Simulation summary

GGA-PBEsol gives Ga3AlP2Sb2 (R3m) (+2.4% uniaxial strain along [11-20], other dimensions held) a lowest ω_opt(Γ) (< 0 if imaginary) of 39.65 1/cm.
SG4 gives La4AuGa (P4/mmm) a V/N of 27.5 Å³/atom.
GGA-PBEsol gives ordered Mg₀.₂₅Zn₀.₇₅S₀.₂₅Te₀.₇₅ (Amm2) a ΔEf of -0.51 eV/atom.
rev-vdW-DF2 predicts that Au₂BaSe₂SiTe₂ (C2) (in the BaAg₂SiSe₂Te₂ lattice) has a computed band-gap energy of 0.30 eV.
r²SCAN gives LaZnSi (P-6m2) a V/N of 22.6 Å³/atom.
r²SCAN predicts that Al₃GeRu₄ (P4/mmm) (in the Fe₄Al₃Ge lattice) has a mean density of states in a window of roughly ±0.2 eV centred on EF of 0.519 states/eV per atom.
GGA-PBEsol gives LaYV2O8 (I-4) a lowest ω_opt(Γ) (< 0 if imaginary) of 114.8 1/cm, an ε∞ (isotropic average) of 5.030, a direction-averaged n(0) of 2.243 and a birefringence n∥ − n⊥ relative to the optic axis of -0.085.
SevenNet-0 (machine-learned potential) gives Hf₂Sc₉Zr (Immm) (-2.25% strain applied along the [010] axis) a strain energy of 1.725 meV/atom and an applied uniaxial stress (σ > 0 for tension) of -0.907 GPa.
r²SCAN predicts that AgGaZn₂ (R3m) (+1.12% [1-100]/[11-20] shear strain) has a nearest-neighbor distance averaged over all atoms of 2.719 Å, a distance from silver to the closest atom in its first coordination shell of 2.727 Å and a maximum distance from Ag to its first-shell neighbors of 2.933 Å.
GGA-PBEsol predicts that YNi4Ga (Cmmm) (on the lattice of YNi4Si) has a lowest ω_opt(Γ) (< 0 if imaginary) of 113.6 1/cm.
r²SCAN predicts that Al4PNSb2 (Amm2) has a lowest ω_opt(Γ) (< 0 if imaginary) of 50.20 1/cm.
r²SCAN gives As₂In₅NP₂ (R3m) (-2.4% (0001) biaxial strain, out-of-plane dimension fixed) a lowest ω_opt(Γ) (< 0 if imaginary) of 30.35 1/cm.
GGA-PBEsol predicts that C₄Hf₂NbV (Cmmm) has a Debye temperature (elastic) of 651.3 K.
mBJ predicts that GaNbO4 (P2/c) (remark: doubtful) has a harmonic mean of the directional hole effective masses of 2.610 m0.
GGA-PBEsol gives AlGa₄N₄Sb (R3m) a V/N of 14.0 Å³/atom.
GGA-PBEsol gives Ir5RhSi4 (C2/m) (+2.4% biaxial strain in the (001) plane) a lowest ω_opt(Γ) (< 0 if imaginary) of 73.22 1/cm.